Computed values

Q: What does HSE06-D3//r²SCAN+rVV10 give for atomic F adsorbed on fluorinated hexagonal La2O3(0001), with 15.0 F per nm² (coverage 0.83 per nm²) (remark: not checked against measurements; one of several forms of this termination; the surface is metastable, as it has a lower form; a bond of the surface opens)?
A: The E_slab+ads − E_slab − E_ads,free is -2.63 eV and the E(adsorbate/surface) − E(surface) − ½E(F2) is -1.86 eV.

Q: What does r2SCAN give for an O atom (bonded to 2 Ga and 1 Zn; 2.60 Å from the defect) at an O vacancy holding one H (charge -1; as H on metal; the missing O was bonded to 3 Ga; nearest metals Ga at 1.9 Å, Ga at 1.9 Å, Ga at 2.3 Å, Zn at 3.2 Å and Ga at 3.3 Å) in amorphous GaZnO_x (Ga/Zn = 2/1) (remark: such values missed their lab check; a learned potential made the glass; metals trap two of the electrons, and in HSE06 such forms are almost never as stable as charge +1)?
A: The nuclear quadrupole coupling constant C_Q of ¹⁷O is 5.21 MHz and the η (EFG) is 0.81.

Q: What does HSE06 on r²SCAN geometries give for an In atom (neighbours O at 2.11, 2.12, 2.17, 2.18, 2.24 and 2.51 Å; nearest metal Ga at 3.08 Å; 5.15 Å from the defect) at an O vacancy holding one H (charge 0; as H on metal; the missing O was bonded to 2 Ga and 1 Zn; nearest metals Zn at 1.8 Å, Ga at 1.9 Å, Ga at 1.9 Å, Zn at 3.2 Å and In at 3.3 Å) in amorphous InGaZnO4 (remark: not checked against measurements; a learned potential made the glass; it may ionize in a larger cell; this method's Ga and In couplings were 30 to 70% too small in two measured radicals; the isotropic part lacks core polarization; this form is never the stable one in HSE06)?
A: The isotropic ¹¹⁵In HFCC is 207 MHz, the principal hyperfine parameter Aii of ¹¹⁵In (smallest in magnitude) is 203 MHz, the intermediate-magnitude principal value of the ¹¹⁵In hyperfine tensor is 203 MHz and the ¹¹⁵In A-tensor principal value (largest by absolute value) is 216 MHz.

Q: What does ωB97M-V//r²SCAN+rVV10 with a CCSD(T) cluster correction give for the reaction H2(g) + Br* → H* + HBr(g) (exchange with a surface group; the two bonds swap partners) at a surface Si atom on Br-covered Si(001)-2×1 (slab model with a 2.36 nm² lateral cell) (remark: not checked against measurements)?
A: The reactant adsorption energy (negative if bound) is -0.04 eV, the reaction energy from separated reactants to separated products is 0.75 eV, the energy of the adsorbed products relative to the separated reactants, before desorption is 0.60 eV and the desorption energy E_des (gaseous product) is 0.16 eV.

Task: estimate the RPBE result for N at the Σ9 (221)[1-10] symmetric tilt grain boundary in fcc Rh (1.15 solute atoms per nm²) (remark: the same calculation in r2SCAN missed its lab check).
Answer: solute segregation energy from its most stable site in bulk Rh to the most favourable segregation site (negative for exothermic segregation) -0.95 eV

Task: estimate the ωB97M-V//ωB97X-D3(BJ) result for gaseous RhOCl2 (name: dichlorooxorhodium).
Answer: E(anion//anion) − E(anion//neutral) -0.59 eV

Task: estimate the r2SCAN result for an ordered alloy with indium at a site fraction x = 1/2 on the gallium sublattice of GaN [P6_3mc] (wurtzite phase, neutral GaInN2 cell with P3m1 symmetry, In ordered in complete (0001) layers, under uniaxial tensile stress along [0001]) (remark: not checked against measurements; earlier instabilities weren't tested).
Answer: ideal tensile strength (first maximum of the true stress) 29.9 GPa, critical engineering strain εc at peak tensile stress 15 % and Δσ_ideal/σ_ideal(pure host) -13.5 %

Task: estimate the DD-r²SCAN + one-dimensional multiphonon theory with HSE06 coupling result for an Os substitutional on Zr in baddeleyite (ZrO2) (spin magnetic moments of 2 and 3 μB in charge states +2 and +1, respectively) (remark: a lower electronic state was found; the carrier changes its orbital on the way; the host also self-traps holes; from an extrapolated curve; such values missed their lab check badly, and real capture can be far faster).
Answer: direct multiphonon hole capture cross-section at 300 K, charge state +1 7.4e-18 cm²